formula & space group & system & theory & remark & volume per atom [Å³ per atom] \\
\hline
strontium magnesium sulfide SrMgS2 & R-3m & +1% [11-20] uniaxial strain & DFT (PBE) & - & 22.6 \\
chromium zinc nitride Cr3ZnN & Pm-3m & - & r2SCAN meta-GGA & doubtful: a missing or small moment may come from starting with too little spin, or none & 10.9 \\
Ni2Ga2N & P4/mmm & - & r2SCAN meta-GGA & - & 12.1 \\
thallium cadmium vanadium fluoride TlCdVF6 & P4_2nm & - & PBE+U & - & 17.0 \\